melt-quenched amorphous Si$_{0.69}$Mg$_{0.31}$O$_{0.46}$N$_{0.82}$; r²SCAN+rVV10 (remark: a learned potential made the glass); harmonic phonon specific heat at 500 K: 0.993 J/g·K; harmonic phonon specific heat at 600 K: 1.06 J/g·K